Formula; Symmetry; Case; Theory; Remark; Result; experiment
CoNi3Si4; Pm; Al substituting for Ni (site 2 of 3), under +2% of biaxial strain in the (100) plane (on the ordered crystal's own axes), 16.7% Al; DFT-LDA; -; density of states within about 0.4 eV of the Fermi level 0.333 states/eV per atom; -
trigonal MgHgZnTe3 (magnesium mercury zinc telluride); P3m1; (11-20) facet, film thickness 4.5 Å; r²SCAN; -; ionization energy 5.65 eV; -
valentinite (diantimony trioxide); -; -; PBEsol+D3(BJ); doubtful: it includes the strain energy of another functional's geometry; formation energy -1.25 eV per atom; formation enthalpy = -708.6 kJ/mol (valentinite, 298.15 K)
orthorhombic AgCu3O2 (silver copper oxide); Cmce; -; MACE-MPA-0+D3(BJ) (machine-learned potential); -; volume 13.9 Å³ per atom; -
hexagonal Ga2SeS; P6_3mc; -; r2SCAN+D3(BJ); -; volume 23.0 Å³ per atom; -
CaF2-type platinum dialuminide; -; neutral carbon interstitial, supercell size: 24 atoms; GGA-PBEsol; -; density of states within about 0.4 eV of the Fermi level 0.320 states/eV per atom; -
rhombohedral intermetallic TiNbRu4Al2 (10-10) surface; R-3m; film thickness 3.7 Å; GGA-PBEsol; -; surface energy 2.97 J/m²; -
monoclinic Cu6AsPS8; Pm; -; GGA-PBE; -; formation energy -0.24 eV per atom; -